Simulation summary

## Sn₉TiO₂₀ in C2/m, Sn–Ti exchange defect, charge: 0
DFT (r2SCAN) results
energy to exchange two nearby atoms: -0.01 eV

## B2 ErZn in Pm-3m, Er and Zn on each other's sites, charge: 0
DFT (r2SCAN) results
energy to exchange two nearby atoms: 2.28 eV

## CaHfO3 in R-3, Ca and Hf on each other's sites, charge: 0
DFT (r2SCAN) results
energy to exchange two nearby atoms: 1.76 eV

## In₂Cu₂O₅ in Pna2₁, Cu–In exchange defect, charge: 0
DFT (r2SCAN) results
energy to exchange two nearby atoms: 1.37 eV

## Ti₅Si₄ in P4₁2₁2, Si–Ti exchange defect, charge: 0
DFT (r2SCAN) results
remark: ends as another defect, in which an exchanged atom lies far from the site that it was given
energy to exchange two nearby atoms: 3.69 eV

## MnMg₃Te₄ in P-4m2, Mg–Mn exchange defect, charge: 0
r2SCAN+rVV10 results
energy to exchange two nearby atoms: 0.04 eV

## MAX-phase niobium gallium carbide, Ga–Nb exchange defect, charge: 0
DFT (r2SCAN) results
energy to exchange two nearby atoms: 3.60 eV

## Ca2P2Se6 in P21/c, P and Se on each other's sites, charge: 0
DFT (r2SCAN) results
energy to exchange two nearby atoms: 3.60 eV

## Lu6Ge4O17 in P2/c, Ge and Lu on each other's sites, charge: 0
DFT (r2SCAN) results
energy to exchange two nearby atoms: 2.91 eV

## Ga₂Sr₃O₆ in I4/mmm, Ga–Sr exchange defect, charge: 0
DFT (r2SCAN) results
energy to exchange two nearby atoms: 3.60 eV

## CoPdP in P4/nmm, Co and Pd on each other's sites, charge: 0
DFT (r2SCAN) results
energy to exchange two nearby atoms: 1.75 eV

## BiNi2BP2O10 in P21/m, Bi and Ni on each other's sites, charge: 0
r2SCAN+U results
energy to exchange two nearby atoms: 2.07 eV

## SnCuCa in Imm2, Cu–Sn exchange defect, charge: 0
DFT (r2SCAN) results
energy to exchange two nearby atoms: 1.18 eV

## SrCu2O3 in Cmmm, Cu and Sr on each other's sites, charge: 0
DFT (r2SCAN) results
remark: ends as another defect, in which an exchanged atom lies far from the site that it was given
energy to exchange two nearby atoms: 2.66 eV

## TiAlN₂ in P4/mmm, Al–Ti exchange defect, charge: 0
DFT (r2SCAN) results
energy to exchange two nearby atoms: -1.42 eV

## PtLaCa₂Sr in P4/mmm, Ca–Sr exchange defect, charge: 0
DFT (r2SCAN) results
energy to exchange two nearby atoms: 0.22 eV